First-principles data

## ordered SrMg0.5Zn0.5, (110)-oriented film, about 8 Å thick, with Ga for the outermost Mg
DFT-LDA results
electron work function: 2.13 eV

## Ca3As2P (space group P-62m)
GGA-PBEsol results
enthalpy of formation: -1.10 eV/atom

## Ga6ScY2 (space group P6/mmm), (10-10) slab, 12.7 Å film
GGA-PBEsol results
surface energy: 1.25 J m-2

## Sc3SiC (space group Pm-3m)
DFT-LDA results
enthalpy of formation: -0.78 eV/atom

## MgPd4Sn2 (space group R-3m), Pt substituting for Pd (5-fold site), 1 in 16
GGA-PBEsol results
DOS within ~0.4 eV of E_F: 0.468 states/eV per atom

## AuV4C2S (space group P-6m2), (11-20) slab, 6.0 Å film
GGA-PBEsol results
surface energy: 2.51 J m-2

## Cu2CoRu (space group P4/mmm), (110) slab, 3.5 Å film
GGA-PBEsol results
magnetic moment per atom: 0.76 μ_B/atom

## cesium dichlorobromide (space group P63/mmc)
SCAN+rVV10 results
computed band gap: 3.02 eV

## SnAg2PdMg4 (space group C2/m)
r²SCAN results
computed band gap: 0.00 eV

## ScAuAg (space group P4/nmm)
mTASK results
DOS within ~0.2 eV of E_F: 0.274 states/eV per atom

## MnW4 (space group I4/m), (100) slab, 10.3 Å film
r²SCAN+rVV10 results
electron work function: 4.25 eV

## GaZn8Ag2 (space group C2/m), (001) slab, 12.7 Å film
r²SCAN+rVV10 results
electron work function: 4.41 eV

## GaCuPdLa (space group R3m), (11-20) slab, 6.5 Å film
r²SCAN results
electron work function: 3.52 eV

## In2ScY2 (space group P4/mbm), (100) slab, 7.8 Å film
BEEF-vdW results
DOS within ~0.2 eV of E_F: 1.496 states/eV per atom

## Hf5ScC6 (space group C2/m), Zr replacing Hf (site 1 of 3), 1 in 20
GGA-PBEsol results
DOS within ~0.4 eV of E_F: 0.223 states/eV per atom

## Zn8MoTa3 (space group P3m1)
BEEF-vdW results
DOS within ~0.4 eV of E_F: 0.392 states/eV per atom

## Ge5Si2 (space group Imm2), neutral Ge monovacancy (site 5 of 6), 28-atom cell, Ge-rich
optB88-vdW results
remark: doubtful: it includes the strain energy of another functional's geometry
formation enthalpy: 1.84 eV

## Pd3Te (space group I-4)
GGA-PBEsol results
DOS within ~0.4 eV of E_F: 0.433 states/eV per atom
Hill shear modulus: 10.00 GPa
Young's modulus E in the Hill approximation: 29.36 GPa
elastic stiffness constant C11: 166.8 GPa
elastic stiffness constant C12: 143.9 GPa
elastic stiffness constant C13: 142.3 GPa

## ordered TaWS1.5Se2.5 (space group Pm), neutral Ta monovacancy (site 1 of 2), 24-atom cell
TM results
DOS within ~0.4 eV of E_F: 0.243 states/eV per atom

## ordered In0.125Ga0.875Te0.125Se0.875 (space group P1), neutral Se monovacancy (site 5 of 7), 32-atom cell, from the pure elements
rev-vdW-DF2 results
formation enthalpy: 2.85 eV

## Zn2La13 (space group P-1)
HSE results
DOS within ~0.4 eV of E_F: 1.100 states/eV per atom

## Cu2MgO3 (space group Pmmn), As replacing O (4-fold site), 1 in 24
SOGGA11 results
remark: doubtful: it includes the strain energy of another functional's geometry
energy of substitution: 4.28 eV

## ScPt5Ge (space group P4/mmm)
HSE results
DOS within ~0.4 eV of E_F: 0.264 states/eV per atom

## Al4RhRu3 (space group P4/mmm), (110) slab, 8.4 Å film
HSE results
computed band gap: 0.00 eV

## NiRhMg4 (space group P4/mmm), neutral Mg on the Rh site, 24-atom cell, from the pure elements
GGA-PBEsol results
formation enthalpy: 1.29 eV

## GaAl2B3N6 (space group P31m), (10-10) slab, 8.6 Å film
HSE06@PBE results
E_vac − E_VBM: 6.03 eV

## Al2AgV (space group P4/mmm), (110) slab, 3.9 Å film
r²SCAN results
electron work function: 4.19 eV

## FeCo2NiB4 (space group Pm)
optB86b-vdW results
DOS within ~0.4 eV of E_F: 0.395 states/eV per atom

## PtCuSb (space group F-43m)
GGA-PBEsol results
mean atomic volume: 18.6 Å³ per atom

## K4RbCsBr6 (space group C2/m)
GGA-PBEsol results
reciprocal of the direction-averaged inverse hole effective mass: 1.314 m_0
energy relative to the composition-weighted average of CsK2Br3 and RbK2Br3 in their P-3m1 forms: 1.405 meV atom⁻¹

## RhIrW2, (110)-oriented film, about 8 Å thick
r²SCAN results
computed band gap: 0.00 eV

## Sr4AuZn3 (space group Pmm2), neutral Xe interstitial, 32-atom cell
r²SCAN results
DOS within ~0.4 eV of E_F: 0.728 states/eV per atom